{"compound": "orthorhombic Cu4 Pr3 Si4", "space_group": "Immm", "system": "(001) surface", "method": "r2SCAN", "surface formation energy [J/m²]": 1.42}
{"compound": "trigonal Al2 Ce1 Ge2", "space_group": "P-3m1", "system": "(10-11) surface", "method": "r2SCAN+rVV10", "surface formation energy [J/m²]": 0.90}
{"compound": "rhombohedral C1 N3 Sc8", "space_group": "R-3m", "system": "(01-12) surface", "method": "r2SCAN+rVV10", "surface formation energy [J/m²]": 1.46}
{"compound": "rhombohedral Bi2 Te4 Tl1", "space_group": "R-3m", "system": "(10-11) surface", "method": "r2SCAN+rVV10", "surface formation energy [J/m²]": 0.29}
{"compound": "orthorhombic Mo1 S10 Ta4", "space_group": "Cmcm", "system": "(001) surface", "method": "r2SCAN+rVV10", "surface formation energy [J/m²]": 0.19}
{"compound": "cubic Al3 C1 Hf3", "space_group": "Fd-3m", "system": "(110) surface", "method": "r2SCAN", "surface formation energy [J/m²]": 1.98}
{"compound": "MnP-type IrSi", "system": "(011) surface", "method": "r2SCAN+rVV10", "surface formation energy [J/m²]": 1.98}
{"compound": "monoclinic Fe3 Mn2", "space_group": "C2/c", "system": "(112) surface", "method": "r2SCAN", "surface formation energy [J/m²]": 1.93}
{"compound": "η-Ti4Zn2N", "system": "(111) surface", "method": "r2SCAN+rVV10", "surface formation energy [J/m²]": 2.24}
{"compound": "brookite TiO2", "space_group": "Pbca", "system": "(031) surface", "method": "r2SCAN", "surface formation energy [J/m²]": 0.98, "measured": "TiO2 (brookite, Pbca): mean surface energy 1 J/m² (calorimetry)"}
{"compound": "monoclinic Cs1 Se2 Tl3", "space_group": "C2/m", "system": "(201) surface", "method": "r2SCAN", "surface formation energy [J/m²]": 0.13}
{"compound": "MgZrO3", "space_group": "R3c", "system": "(11-26) surface", "method": "r2SCAN", "surface formation energy [J/m²]": 1.78}
{"compound": "PbMgF6", "space_group": "R-3", "system": "(01-15) surface", "method": "r2SCAN", "remark": "perhaps lowered by a distortion", "surface formation energy [J/m²]": 0.56}
{"compound": "trigonal Lu1 O6 Sb1 Sn1", "space_group": "P312", "system": "(2-1-12) surface", "method": "r2SCAN", "surface formation energy [J/m²]": 1.33}
{"compound": "triclinic Ag2 Hg1 S1 Se3 Sn1", "space_group": "P1", "system": "(010) surface", "method": "r2SCAN+rVV10", "surface formation energy [J/m²]": 0.39}
{"compound": "monoclinic ordered Hf0.5Zr0.5O2", "space_group": "P21", "system": "(11-1) surface", "method": "r2SCAN", "surface formation energy [J/m²]": 1.41}
{"compound": "hexagonal Hf1 Mn6 Sn6", "space_group": "P6/mmm", "system": "(10-10) surface", "method": "RPBE", "surface formation energy [J/m²]": 1.03}
{"compound": "tetragonal In2 Mg1 Te4", "space_group": "I-4", "system": "(110) surface", "method": "r2SCAN+rVV10", "remark": "may be polar", "surface formation energy [J/m²]": 0.55}
{"compound": "Y3ZrO6", "space_group": "R-3", "system": "(21-31) surface", "method": "r2SCAN+rVV10", "remark": "may be polar", "surface formation energy [J/m²]": 1.29}
{"compound": "tetragonal ordered Cd0.5Zn0.5Te", "space_group": "P-4m2", "system": "(112) surface", "method": "r2SCAN+rVV10", "surface formation energy [J/m²]": 0.39}
{"compound": "Cu8Al7BO16", "space_group": "R-3m", "system": "(11-20) surface", "method": "r2SCAN", "remark": "perhaps lowered by a distortion", "surface formation energy [J/m²]": 1.03}
{"compound": "Mg3Al2Ge3", "space_group": "Pnma", "system": "(101) surface", "method": "r2SCAN", "surface formation energy [J/m²]": 0.80}
{"compound": "monoclinic ordered BeSnSb0.125As1.5P0.375", "space_group": "C2", "system": "(11-1) surface", "method": "r2SCAN", "remark": "may be polar", "surface formation energy [J/m²]": 0.88}
{"compound": "tetragonal Ag2 Mg1 Si1 Te4", "space_group": "I-4", "system": "(001) surface", "method": "r2SCAN", "remark": "may be polar", "surface formation energy [J/m²]": 0.39}
{"compound": "tetragonal Ag3 Ga2 In1 Se6", "space_group": "I-4", "system": "(110) surface", "method": "r2SCAN+rVV10", "surface formation energy [J/m²]": 0.47}
{"compound": "monoclinic Ni8 P1 Si2", "space_group": "C2/m", "system": "(010) surface, no spin", "method": "r2SCAN", "surface formation energy [J/m²]": 2.04}
{"compound": "orthorhombic Au3 Zr1", "space_group": "Pmmn", "system": "(011) surface", "method": "r2SCAN+rVV10", "surface formation energy [J/m²]": 1.56}
{"compound": "AlB2-type NbB2", "space_group": "P6/mmm", "system": "(11-22) surface", "method": "r2SCAN", "surface formation energy [J/m²]": 2.01}
{"compound": "monoclinic Fe1 O6 Si2 Zn1", "space_group": "C2/c", "system": "(100) surface", "method": "r2SCAN+U+rVV10", "surface formation energy [J/m²]": 1.23}
{"compound": "tetragonal Ag1 Ga2 Li1 Te4", "space_group": "I-4", "system": "(100) surface", "method": "r2SCAN+rVV10", "surface formation energy [J/m²]": 0.53}
{"compound": "orthorhombic Si4 Ti5", "space_group": "Pnma", "system": "(021) surface", "method": "r2SCAN", "surface formation energy [J/m²]": 2.11}
{"compound": "rhombohedral B6 Ba2 Mg1 O12", "space_group": "R-3", "system": "(01-15) surface", "method": "r2SCAN", "surface formation energy [J/m²]": 0.45}